r²SCAN run on Be4AlAsSe4 in I-4 finished: shear modulus G = 51 GPa, modulus of elasticity = 124 GPa
r2SCAN+rVV10 run on trigonal Ga1 Na1 Te2 in #156 finished: shear modulus G = 7 GPa, modulus of elasticity = 19 GPa
r2SCAN+D4 run on ZrO(SeO3) in P212121 finished: shear modulus G = 20 GPa, modulus of elasticity = 50 GPa
r2SCAN+rVV10 run on tetragonal Hg1 Sn1 Te4 Zn1 in #82 finished: shear modulus G = 16 GPa, modulus of elasticity = 40 GPa
r²SCAN run on BeGa2O4 in R-3 finished: shear modulus G = 58 GPa, modulus of elasticity = 155 GPa
r2SCAN+rVV10 run on orthorhombic H4 N4 Tc1 V1 in #51 finished: shear modulus G = 65 GPa, modulus of elasticity = 155 GPa
r²SCAN run on tetragonal Bi1 La1 Pd2 Sb1 Sc1 in #115 finished: shear modulus G = 40 GPa, modulus of elasticity = 104 GPa
r²SCAN run on monoclinic Cd1 Cu2 S2 Si1 Te2 in #5 finished: shear modulus G = 27 GPa, modulus of elasticity = 70 GPa
r²SCAN run on KAgTa2Si4O14 in P21 finished: shear modulus G = 53 GPa, modulus of elasticity = 133 GPa
r²SCAN run on tetragonal bismuth copper selenium oxide in #129 finished: shear modulus G = 33 GPa, modulus of elasticity = 88 GPa; vs lab value: Young's modulus = 76.5 GPa (298 K)
LDA run on trigonal Au3 Rb3 Zn4 in #164 finished: shear modulus G = 11 GPa, modulus of elasticity = 30 GPa
r²SCAN run on orthorhombic F5 Na1 Ni1 in #19 finished: shear modulus G = 16 GPa, modulus of elasticity = 42 GPa